## 2H-AlN, carbon at the nitrogen position paired with carbon at the nitrogen position, charge +3, spin 1/2, about Cs symmetry, nucleus: Al with 3 N at 1.85 Å and 1 C at 2.24 Å, 3.15 Å from the atom with the most spin, mean of 2 alike
DD-PBE0 on HSE06 geometries results
²⁷Al quadrupolar coupling constant: 20.2 MHz
integrated spin magnetization in the atom's Voronoi volume: 0.021 electrons